Compound & Space group & System & Functional & Remark & Result \\
\hline
Sr$_2$Cu(AsO$_4$)$_2$ & C2/m & - & r²SCAN and HSE06 & - & static relative permittivity 7.6 \\
CrVO3 & R-3 & at 300 K & r²SCAN+U & - & percentage ratio of third-order to harmonic forces under classical thermal sampling 14; 4ph percentage of the scattering rate of heat-carrying modes 2; percentage contribution of tunneling to thermal conductivity 1 \\
Ir$_2$Si & Pnma & for T = 600 K & DFT (r2SCAN) & - & frequency at which the normalised accumulated lattice thermal conductivity for 100 nm crystallites reaches 50% 83 cm⁻¹; frequency at which the normalised accumulated lattice thermal conductivity for 100 nm crystallites reaches 90% 152 cm⁻¹ \\
K6Pb2O5 & P-1 & at 300 K & DFT (r2SCAN) & - & lattice thermal conductivity along the a axis 0.92 W/(m·K); κ$_L$ along b 1.1 W/(m·K); phonon thermal conductivity parallel to c 1.0 W/(m·K) \\
Sr$_3$GaN$_3$ & P6$_3$/m & electrons & r²SCAN + spin-orbit coupling & The undoped crystal's own electrons and holes change the coefficient by 10 μV/K or more up to 10¹⁸ per cm³ at 900 K, and the second set's often at heavier doping and lower temperature too. Those values hang on the gap, and on giving electrons and holes the same relaxation time. r2SCAN usually makes a gap too narrow. HSE06 gives these bands a gap of 1.43 eV & Seebeck coefficient at 600 K and a carrier concentration of 1e+18 cm⁻³ -406 μV/K; Seebeck coefficient at 600 K and a carrier concentration of 1e+19 cm⁻³ -216 μV/K; Seebeck coefficient at 600 K and a carrier concentration of 1e+20 cm⁻³ -75 μV/K \\
BiPtSbO6 & P-31c & electrons & r²SCAN + spin-orbit coupling & - & Seebeck coefficient at 300 K and a carrier concentration of 1e+18 cm⁻³ -623 μV/K; Seebeck coefficient at 300 K and a carrier concentration of 1e+19 cm⁻³ -426 μV/K; Seebeck coefficient at 300 K and a carrier concentration of 1e+20 cm⁻³ -236 μV/K; Seebeck coefficient at 300 K and a carrier concentration of 1e+21 cm⁻³ -83 μV/K \\
manganese thiogallate (MnGa$_2$S$_4$) & I-4 & for T = 600 K & DFT (r2SCAN) & - & frequency at which the normalised accumulated lattice thermal conductivity for 100 nm crystallites reaches 50% 58 cm⁻¹; frequency at which the normalised accumulated lattice thermal conductivity for 100 nm crystallites reaches 90% 96 cm⁻¹ \\
FeRh$_4$Si$_2$ & R-3m & - & DFT-PBEsol & - & current-weighted MFP at 300 K 26 nm; current polarization (j$_{maj}$ − j$_{min}$)/(j$_{maj}$ + j$_{min}$) 76 % \\